Within r²SCAN, a regular Si-Si bond with added OH near the interface of nitrided SiO2 on Si(001) (in the silicon, 1.2 Å away from interface 1) (remark: one site in one model; a lower structure may be missing; not checked against measurements) is found to have a binding energy (positive if bound) relative to a free OH radical (Fermi level at the VBM of Si) of 3.78 eV, a binding energy (positive if bound) relative to a free OH radical (Fermi level at mid-gap of Si) of 3.40 eV and a binding energy (positive if bound) relative to a free OH radical (Fermi level at the CBM of Si) of 3.02 eV.